At the rVV10 level, a vanadium atom occupying a chromium lattice site in CrF$_5$ (Pbcm) (1 of 4 replaced) shows a net spin moment of the cell of 3 μB and a largest spin moment on one atom of 0.819 μB.
At the optB88-vdW level, I$_\text{Te}$ (6-fold site) in a sheet of Bi$_3$Te$_4$ (dopant: I, 25%) (remark: doubtful) shows a density of states within about 0.4 eV of the Fermi level of 0.575 states/eV per atom.